First-principles data

Sc at the Σ11 (332)[1-10] symmetric tilt grain boundary in bcc Mo, substituting for Mo, 1.07 solute atoms per nm² by DFT-r2SCAN -> shortest Sc–Mo interatomic distance 2.80 Å, Bader partial charge on the Sc solute 1.44 e, normal expansion relative to the clean grain boundary 0.02 Å